Computed values

Ta2CrC3 (space group P-3m1), Cu substituting for Cr, 1 in 8
functional: PBEsol
substitution energy: 3.0 eV

TlSbTeO6 (space group No. 149), (11-20) surface, thickness t = 5.3 Å
functional: HSE06
surface energy γ: 0.7 J/m2

Cu2SiS3 (space group No. 43), substitutional iodine impurity at the sulfur site (site 3 of 3), 1 out of 12
functional: vdW-DF2
cell spin magnetic moment: 1 μB
largest atomic spin magnetic moment: 0.146 μB

chalcopyrite BeSiAs2 (space group No. 122)
functional: r2SCAN+D4
average volume per atom: 19 Å3/atom

Ba8ZnGa2 (space group C2/m)
functional: HSE06
calculated electronic band gap: 0.0 eV

PdNi2Si4 (space group No. 166)
functional: HSE06
density of states within about 0.2 eV of the Fermi energy: 0.216 states/eV per atom

Ag2CuAsS4 (space group I-4), Zn substituting for Ag (site 1 of 2), 1 in 10
functional: r2SCAN
lattice constant a: 5.668 angstrom
lattice constant c: 10.41 angstrom
⟨dNN⟩ (dopant site, 4-fold coordination): 2.364 angstrom
relative change in volume per atom: -0.298 %

Ti6Ga2As (space group No. 189), substitutional lithium impurity at the gallium site, 25% Li substitution
functional: revTPSS
density of states within about 0.4 eV of the Fermi energy: 1.027 states/eV per atom

NbMo3Se4Te4 (space group No. 156)
functional: rVV10
bulk modulus B0: 44 GPa

Cd2ZnS3 (space group No. 186), substitutional aluminum impurity at the zinc site, 1 out of 6
functional: r2SCAN
lattice constant a: 4.043 angstrom
lattice constant c: 20.09 angstrom
⟨dNN⟩ (dopant site, 4-fold coordination): 2.321 angstrom
relative change in volume per atom: 1.161 %

NbRh3In2 (space group P4/mmm)
functional: MACE-MPA-0 (machine-learned potential)
shear modulus (VRH average): 61.22 GPa
VRH-averaged elastic modulus E: 161.9 GPa
elastic stiffness constant C11: 228.2 GPa
elastic stiffness constant C12: 87.74 GPa
elastic stiffness constant C13: 132.1 GPa
elastic stiffness constant C33: 211.0 GPa

Rb2AgCoCl6 (space group Fm-3m), Au substituting for Co, 1 in 4
functional: BEEF-vdW
remark: doubtful: the moment doesn't fit the electron count, so bands are partly filled on this k-mesh
cell spin magnetic moment: 6.251 μB
largest atomic spin magnetic moment: 1.953 μB

Cr2CuAgSbS6 (space group No. 5)
functional: r2SCAN+rVV10
net magnetic moment μ: 0.5 Bohr magnetons per atom

CaLaAsSe (space group No. 160), (11-20) surface, thickness t = 12.8 Å
functional: SevenNet-l3i5 (machine-learned potential)
surface energy γ: 0.9 J/m2

CaAuInGa (space group C2/m)
functional: LDA
remark: doubtful: it includes the strain energy of another functional's geometry
E_f: -0.6 eV/atom

BaCdOS, (11-20) film, about 8 Å thick (on the ordered crystal's own axes), with Sr for the outermost Ba
functional: HSE06
calculated min. direct gap: 3.228 eV

Ge4C (space group No. 2), substitutional gallium impurity at the germanium site (site 1 of 4), 1 out of 24
functional: LDA
density of states within about 0.4 eV of the Fermi energy: 0.101 states/eV per atom

TiMoSe2Te2 (space group No. 156), substitutional arsenic impurity at the selenium site (next to 3 Ti), 1 out of 8
functional: r2SCAN+rVV10
density of states within about 0.4 eV of the Fermi energy: 0.309 states/eV per atom

CaWO4 (calcium tungsten oxide) (space group No. 15), neutral oxygen vacancy, 24-atom supercell, elemental reference states
functional: PBEsol
formation enthalpy: 5.5 eV

MnCo2Al4 (space group No. 166), neutral native aluminum interstitial, 42-atom supercell, elemental reference states
functional: PET-OMat-S (machine-learned potential)
formation enthalpy: 0.8 eV

Pd4Cu3Sn2 (space group C2/m)
functional: PET-MAD-S 1.6 (machine-learned potential)
E_f: -0.3 eV/atom

Ni2AuCu8 (space group No. 12), (001) surface, thickness t = 11.0 Å
functional: r2SCAN
density of states within about 0.2 eV of the Fermi energy: 0.449 states/eV per atom

Rb2NaTlF6 (space group No. 225), substitutional tin impurity at the thallium site, 1 out of 4
functional: HSE06
remark: doubtful
cell spin magnetic moment: 0.000 μB
largest atomic spin magnetic moment: 0.000 μB

Pb4CdS5 (space group No. 87), (001) surface, thickness t = 8.8 Å
functional: HISS
calculated electronic band gap: 2.0 eV